Simulation summary

[harmonic transition-state theory on optB88-vdW//rev-vdW-DF2] reaction Ru(EtCp)2* + H* → Ru(EtCp)* + EtCpH* on Ru(10-11), EtCpH: 1-ethylcyclopentadiene (remark: the same calculation in rev-vdW-DF2 missed its lab check on barriers; the path may rise further; only an estimate, as no saddle converged): log10 k_fwd (s⁻¹ per site, unit coverages) at 200 °C = -2.7, log10 k_fwd (s⁻¹ per site, unit coverages) at 300 °C = 0.1, log10 k_fwd (s⁻¹ per site, unit coverages) at 400 °C = 2.0, log10 kb (s⁻¹ per site, unit coverages) at 300 °C = -19.5
[harmonic transition-state theory on optB88-vdW//rev-vdW-DF2] reaction Pt(CH2CHCH2)2* → Pt(CH2CHCH2)* + CH2CHCH2* on Si-terminated PtSi(011) (axes b < a < c) precovered with 5.7 I per nm², 1.58 nm² cell (remark: the same calculation in rev-vdW-DF2 missed its lab check on clean surfaces' barriers; the surface itself rearranges; the layer rearranges into a higher form than its reference, and a lower one may exist; an adsorbed state may be short-lived; may be too fast, as any rise to the separated fragments isn't counted): decadic logarithm of the forward rate coefficient in s⁻¹ at 200 °C = 11.2, decadic logarithm of the forward rate coefficient in s⁻¹ at 300 °C = 11.6, decadic logarithm of the forward rate coefficient in s⁻¹ at 400 °C = 11.9
[harmonic transition-state theory on optB88-vdW//rev-vdW-DF2] SiH3N(CH3)2* → N(CH3)2* + SiH3* step on a mixed Ni/Si-terminated NiSi(111) slab carrying 1.9 co-adsorbed Cp per nm², 1.54 nm² cell (remark: the same calculation in rev-vdW-DF2 missed its lab check on clean surfaces' barriers; an adsorbed state may be short-lived; a lower path, on which other bonds change too, may exist; may be too fast, as any rise to the separated fragments isn't counted): decadic logarithm of the forward rate coefficient in s⁻¹ at 200 °C = 7.3, decadic logarithm of the forward rate coefficient in s⁻¹ at 300 °C = 8.1, decadic logarithm of the forward rate coefficient in s⁻¹ at 400 °C = 8.7
[harmonic transition-state theory on RPBE//rev-vdW-DF2] COOH* → CO* + OH* on Al-terminated Ni2Al3(10-11): decadic logarithm of the forward rate coefficient in s⁻¹ at 200 °C = 6.0, decadic logarithm of the forward rate coefficient in s⁻¹ at 300 °C = 7.2, decadic logarithm of the forward rate coefficient in s⁻¹ at 400 °C = 8.0, log10 kb (s⁻¹ per site, unit coverages) at 300 °C = 0.6
[harmonic transition-state theory on r2SCAN+rVV10//rev-vdW-DF2] reaction Al(CH3)2Cl* → Al(CH3)2* + Cl* on Al-terminated γ-TiAl(110) precovered with 17.5 Al per nm², 1.37 nm² cell (remark: the same calculation in rev-vdW-DF2 missed its lab check on clean surfaces' barriers; an adsorbed state may be short-lived; the slab's lower magnetic state isn't used; may be too fast, as any rise to the separated fragments isn't counted): decadic logarithm of the forward rate coefficient in s⁻¹ at 200 °C = 9.8, decadic logarithm of the forward rate coefficient in s⁻¹ at 300 °C = 10.5, decadic logarithm of the forward rate coefficient in s⁻¹ at 400 °C = 11.0
[harmonic transition-state theory on RPBE//rev-vdW-DF2] surface reaction CCH2CH2CCCHCHC_ads → CCH2CH2C_ads + CCHCHC_ads on Ir(111) with a N precoverage of 3.9 × 10¹⁴ atoms/cm², 1.03 nm² cell: decadic logarithm of the forward rate coefficient in s⁻¹ at 200 °C = -4.1, decadic logarithm of the forward rate coefficient in s⁻¹ at 300 °C = -1.0, decadic logarithm of the forward rate coefficient in s⁻¹ at 400 °C = 1.1, log10 kb (s⁻¹ per site, unit coverages) at 300 °C = -0.7
[harmonic transition-state theory on rev-vdW-DF2] the reaction Co(CH3NC(CH3)NCH2)(Me-amd)* → Co(Me-amd)* + CH3NC(CH3)NCH2* on Co/Si-terminated CoSi2(110), Me-amd: N,N'-dimethylacetamidinate (remark: this method missed its lab check on barriers): decadic logarithm of the forward rate coefficient in s⁻¹ at 200 °C = 9.5, decadic logarithm of the forward rate coefficient in s⁻¹ at 300 °C = 10.5, decadic logarithm of the forward rate coefficient in s⁻¹ at 400 °C = 11.2, log10 kb (s⁻¹ per site, unit coverages) at 300 °C = -11.0
[harmonic transition-state theory on optB88-vdW//rev-vdW-DF2] SiH2Cl2(ads) → SiH2Cl(ads) + Cl(ads) on WSi2(112) (tetragonal, Si termination, W precoverage 18.5 nm⁻²), 1.24 nm² cell (remark: the same calculation in rev-vdW-DF2 missed its lab check on clean surfaces' barriers; the surface itself rearranges; an adsorbed state may be short-lived; it may split as it lands; the layer is metastable; only an estimate, as no saddle converged; further bonds break past the saddle): decadic logarithm of the forward rate coefficient in s⁻¹ at 200 °C = 12.1, decadic logarithm of the forward rate coefficient in s⁻¹ at 300 °C = 12.2, decadic logarithm of the forward rate coefficient in s⁻¹ at 400 °C = 12.3